r2SCAN+rVV10 gives Li$_{2}$Ca$_{9}$Sn$_{3}$O$_{4}$ [Cmmm] a magnetic moment of 0.00 μB/atom.
DFT-r2SCAN gives Pt$_{3}$In$_{2}$ [Pnma] a density of 14.69 g/cm³, an energy above competing phases of 31 meV/atom, a cohesive energy of 4.92 eV/atom and a states at Fermi level of 0.29 per eV per atom.
DFT-r2SCAN gives CsRbCa$_{2}$HfNb$_{2}$O$_{10}$ [P2$_{1}$/c] a magnetic moment of 0.00 μB/atom.
DFT-r2SCAN predicts that Sc$_{4}$TeS$_{5}$ [C2] has an electronic permittivity by r2SCAN of 8.39.